Computed values

DFT-r2SCAN predicts that Ag2 Ca3 Ge1 [P4/mmm] has a formation energy from the elements of -0.41 eV/atom.
r2SCAN+D3(BJ) predicts that Ag3 In1 Sr2 [Cm] has a formation energy from the elements of -0.33 eV/atom.
DFT-HSE06 gives Fe7 N2 Zn1 [I4/mmm] a formation energy from the elements of 0.04 eV/atom.
r2SCAN+SOC gives In3 S2 [R-3m] a formation energy from the elements of -0.51 eV/atom.
optB88-vdW predicts that LaSc2F3At6 [Cm] (remark: doubtful: it includes the strain energy of another functional's geometry) has a formation energy from the elements of -2.21 eV/atom.
PET-OMAD-S (machine-learned potential) predicts that Sr2Ca2Ru4SiGe3 [I4mm] has a formation energy from the elements of -0.55 eV/atom.
PET-MAD-S 1.6 (machine-learned potential) predicts that Pd2 Y1 Zr1 [Amm2] has a formation energy from the elements of -0.78 eV/atom.
PET-OMat-S (machine-learned potential) predicts that Cu1 Ir2 Mo1 [P4/mmm] has a formation energy from the elements of -0.12 eV/atom.
DFT-r2SCAN predicts that As2 Hg1 Na2 Rb2 [R-3m] has a formation energy from the elements of -0.49 eV/atom.
MACE-MPA-0 (machine-learned potential) gives Hf1 Pt1 Zn2 [Fm-3m] a formation energy from the elements of -0.47 eV/atom.
SOGGA predicts that Al1 Ta2 Zn1 [I4/mmm] has a formation energy from the elements of -0.10 eV/atom.
MACE-MPA-0 (machine-learned potential) predicts that Hg1 Pb2 Se4 Sn1 [P2/m] has a formation energy from the elements of -0.40 eV/atom.
In the lab, NaS (P-62m) shows a formation enthalpy of -94.9 kcal/mol for Na2S2, or -1.03 eV/atom (298 K). PBEsol+D3 predicts that alpha-sodium disulfide (remark: doubtful: it includes the strain energy of another functional's geometry) has a formation energy from the elements of -0.94 eV/atom.
DFT-r2SCAN gives aluminum monoselenide [P6_3/mmc] (remark: doubtful: it includes the strain energy of another functional's geometry) a formation energy from the elements of -0.35 eV/atom.
DFT-PBEsol predicts that Cs2 H1 I1 Se1 [P2_1/m] has a formation energy from the elements of -1.11 eV/atom.
OFR2 gives Ag2 Mg2 P4 Sr3 [P-3m1] a formation energy from the elements of -0.93 eV/atom.
SevenNet-l3i5 (machine-learned potential) predicts that Mn3 Nb2 Si1 [R-3m] has a formation energy from the elements of -0.43 eV/atom.
DFT-r2SCAN predicts that Ag1 Si2 Sr1 Zn2 [P-3m1] has a formation energy from the elements of -0.13 eV/atom.
DFT-r2SCAN gives Be4IrAl [F-43m] a formation energy from the elements of -0.64 eV/atom.
DFT-HSE06 gives MgAg2SiS4 [I-4] a formation energy from the elements of -0.77 eV/atom.
PET-OMAD-S (machine-learned potential) predicts that LiInS2 [I4/mcm] has a formation energy from the elements of -0.78 eV/atom.
DFT-PBEsol predicts that Al3 C1 N2 Zr6 [C2/m] has a formation energy from the elements of -1.02 eV/atom.
DFT-r2SCAN predicts that Rb2NaHgF6 [Fm-3m] has a formation energy from the elements of -2.33 eV/atom.
DFT-r2SCAN predicts that Ir1 Pt1 Zn1 Zr1 [I-4m2] has a formation energy from the elements of -0.86 eV/atom.